Simulation summary

- ThIrGa3 (No. 107): r2SCAN meta-GGA magnetic moment 0.00 μB/atom
- Co3As (No. 221), without spin polarization: DFT (PBE) density 9.41 g/cm³, cohesive energy 4.52 eV/atom, states at Fermi level 0.79 per eV per atom